Calculated properties

At the r2SCAN+rVV10 level, CsTlAg₂Se₂ [#164] shows a computed band gap of 0.50 eV.